Q: What does r²SCAN give for the 193Ir Mössbauer spectrum of tetragonal HfIr2Pd [No. 123]?
A: The quadrupole splitting (Ir) is 1.29 mm/s, the field gradient Vzz (Ir) is 8.19 ×10²¹ V/m² and the field gradient's asymmetry (Ir) is 0.39.